{"compound": "Cd2ZnN2", "space_group": "I4/mmm", "method": "DFT (PBEsol)", "average volume per atom [Å³/atom]": 14.5}
{"compound": "orthorhombic TiTaRe2", "space_group": "No. 47", "system": "+2% (010) biaxial strain, out-of-plane dimension fixed", "method": "DFT (PBE)", "electronic DOS in a window of about ±0.2 eV centered on the Fermi energy [states/eV per atom]": 0.518}
{"compound": "rhombohedral PbHg4SeTe4", "space_group": "No. 160", "method": "MACE-MPA-0 (machine-learned potential)", "average volume per atom [Å³/atom]": 37.9}
{"compound": "tetragonal Pb3Ti2SnO9", "space_group": "No. 99", "system": "(100) biaxial strain, ε = +1%", "method": "DFT (PBE)", "calculated direct band gap [eV]": 2.088}
{"compound": "trigonal Zn5HgSe2Te4", "space_group": "No. 156", "method": "Stillinger-Weber (force field)", "elastic modulus C44 [GPa]": 22.73, "Poisson's ratio (Voigt–Reuss–Hill average)": 0.330, "v_L (polycrystal) [km/s]": 3.928, "S-wave velocity of the polycrystalline material [km/s]": 1.979, "Debye characteristic temperature from elastic data [K]": 219.8}
{"compound": "rhombohedral In2AlGaO6", "space_group": "No. 146", "system": "pressurized to 12 GPa", "method": "HSE06@PBE", "calculated band gap [eV]": 4.14}
{"compound": "rhombohedral Ru2RhAgAl4", "space_group": "No. 166", "method": "SevenNet-0 (machine-learned potential)", "B_0 [GPa]": 175}
{"compound": "tetragonal ScZnInC2", "space_group": "No. 115", "method": "PET-OMAD-S (machine-learned potential)", "elastic modulus C44 [GPa]": 25.06, "Poisson's ratio (Voigt–Reuss–Hill average)": 0.286}
{"compound": "Ge3Si2C", "space_group": "P3m1", "method": "PET-OMat-S (machine-learned potential)", "elastic modulus C44 [GPa]": 49.56}
{"compound": "rhombohedral lead(II) titanate", "space_group": "No. 160", "method": "DFT (PBE)", "remark": "doubtful", "c [Å]": 7.041}
{"compound": "Ga2AlP3", "space_group": "I-4m2", "system": "-2.4% biaxial strain in the (001) plane, other dimensions held", "method": "DFT (r2SCAN)", "elastic strain energy [meV per atom]": 16.48, "average in-plane stress (tensile positive) [GPa]": -5.519}
{"compound": "tetragonal Mg3SSe2", "space_group": "No. 119", "method": "PBE0@PBE", "calculated direct band gap [eV]": 4.433}